Computed values

thermal ALD of Mo on Mo(321) using MoO$_{2}$I$_{2}$ and Al(CH$_{3}$)$_{3}$, doses: 10 Pa for 2 s then 100 Pa for 10 s, with 5 s purges
functional: a mean-field microkinetic model on optB88-vdW//rev-vdW-DF2 (worse than guessing on published processes)
remark: this model missed its lab check; every site acts as a step edge in the model; saturation is unsure, as dense layers rebuild the surface; no growth of Mo, with solid Al2O3 favoured; that may be false, as this functional puts deposition too far uphill
net Mo growth per cycle (400 °C): 0.00 atoms/nm²